Q: What does HSE06@PBE give for the (100) surface of Na5Cl3I2 (space group C2/m) (6.1 Å film)?
A: The ionization potential is 6.40 eV.

Task: estimate the PBE0@PBE result for trigonal ZnMgO₂(112̄0) (space group P3m1) (4.9 Å thick film).
Answer: ionization potential 7.53 eV

Task: estimate the DFT-PBE result for a (001) film of BaLa2HfO6 (about 9 Å thick (on the ordered crystal's own axes), with Sc for the outermost La).
Answer: ionization potential 5.82 eV

Q: What does rVV10 give for a free-standing 2D crystal of orthorhombic tin monoxide (space group Pmn2₁) (thickness of 3 layers)?
A: The ionization potential is 5.16 eV.
In experiments on SnO (P4/nmm), the ionisation energy is 4.65 eV (film, p-type, measured in air, photoelectron spectroscopy in air).

Q: What does DFT-PBE give for monoclinic lanthanum lutetium oxide(010) (space group P2₁/m) (5.6 Å thick film)?
A: The ionization potential is 3.66 eV.

Q: What does DFT-PBEsol give for a sheet of MoSeTe (space group P-3m1) (4 layers)?
A: The ionization potential is 4.95 eV.

Q: What does DFT (LDA) give for the (100) surface of GeSiN2O (space group P21) (19.2 Å film)?
A: The ionization potential is 7.18 eV.

Q: What does hybrid DFT (HSE06) give for monoclinic silicon(001) (space group C2/m) (H-passivated thin film, t = 4.7 Å)?
A: The ionization potential is 5.74 eV.

Q: What does hybrid DFT (HSE06) give for orthorhombic Ge₂Si(100) (space group Pmn2₁) (H-passivated thin film, t = 6.0 Å)?
A: The ionization potential is 5.15 eV.

Task: estimate the DFT (LDA) result for a sheet of PbAs2Se2Te2 (space group R-3m) (2 layers).
Answer: ionization potential 5.22 eV

Q: What does DFT-PBEsol give for tetragonal KRbCl₂(110) (space group P4/mmm) (12.5 Å thick film)?
A: The ionization potential is 6.05 eV.

Task: estimate the DFT (r2SCAN) result for a (001) surface slab of silica (ca. 8 Å thick, outermost silicon exchanged for hafnium).
Answer: ionization potential 2.71 eV

Task: estimate the PBE+D3(BJ) result for the (010) surface of Mg2ZnO3 (space group C2/m) (13.6 Å film).
Answer: ionization potential 5.28 eV

Task: estimate the rev-vdW-DF2 result for a sheet of InSb3Se3Te3 (remark: doubtful).
Answer: ionization potential 5.40 eV

Task: estimate the r2SCAN+D3(BJ) result for chalcopyrite zinc germanium phosphide(110) (space group I4̄2d) (9.7 Å thick film).
Answer: ionization potential 5.58 eV

Task: estimate the hybrid DFT (HSE06) result for rhombohedral AgLiCl₂(112̄0) (space group R3m) (8.0 Å thick film).
Answer: ionization potential 7.57 eV

Q: What does DFT (r2SCAN) give for the (10-10) surface of Li2HCl (space group R-3m) (6.7 Å film)?
A: The ionization potential is 5.15 eV.

Task: estimate the PBE0@PBE result for monoclinic Ge₂Si₃(001) (space group C2/m) (H-passivated thin film, t = 5.3 Å).
Answer: ionization potential 6.04 eV

Task: estimate the PBE0@PBE result for a free-standing 2D crystal of Ga₃AlIn₄Se₄Te₄ (remark: doubtful).
Answer: ionization potential 5.79 eV

Task: estimate the PBEsol+D3(BJ) result for rhombohedral InAl₃AsSb₃(112̄0) (space group R3m) (8.7 Å thick film).
Answer: ionization potential 4.69 eV

Q: What does hybrid DFT (HSE06) give for gamma-copper(I) chloride(110) (7.5 Å thick film)?
A: The ionization potential is 6.47 eV.

Q: What does rev-vdW-DF2 give for a (11-20) film of GeTe (about 13 Å thick, with Cd for the outermost Ge)?
A: The ionization potential is 4.90 eV.

Q: What does DFT-PBE give for rhombohedral yttrium oxyfluoride(0001) (18.8 Å thick film)?
A: The ionization potential is 6.09 eV.

Q: What does HSE06@PBE give for a sheet of rhombohedral Bi2Te3 (space group R-3m) (2 layers)?
A: The ionization potential is 5.26 eV.
As measured, Bi2Te3 (R-3m) has an ionisation energy of 5.3 eV (photoemission threshold).

Task: estimate the LAK result for monoclinic lutetium niobate(001) (space group P2₁) (10.7 Å thick film).
Answer: ionization potential 4.09 eV

Q: What does DFT (r2SCAN) give for a gallium-for-cadmium substitution (GaCd) in a sheet of cadmium bromide (1 in every 12 substituted)?
A: The ionization potential is 5.58 eV.

Q: What does HSE06@PBE give for the (11-20) surface of Al2PAs (space group R3m) (9.9 Å film)?
A: The ionization potential is 5.90 eV.

Task: estimate the PBE+D3(BJ) result for wurtzite gallium antimonide(101̄0) (space group P6₃mc) (3.7 Å thick film).
Answer: ionization potential 4.90 eV
As measured, GaSb (F-43m) has an ionisation energy of 4.91 eV.

Task: estimate the hybrid DFT (HSE06) result for trigonal Al₂NP(112̄0) (space group P3m1) (3.5 Å thick film).
Answer: ionization potential 6.38 eV

Task: estimate the HSE06+D3(BJ)-ATM result for rhombohedral In₃GaAs₄(112̄0) (space group R3m) (4.3 Å thick film).
Answer: ionization potential 5.56 eV

Task: estimate the DFT (r2SCAN) result for tetragonal Pb₂SSe(100) (space group P4/nmm) (4.3 Å thick film).
Answer: ionization potential 4.99 eV

Q: What does DFT-PBEsol give for monoclinic Ge₃Si(100) (space group C2/m) (H-passivated thin film, t = 6.5 Å)?
A: The ionization potential is 4.66 eV.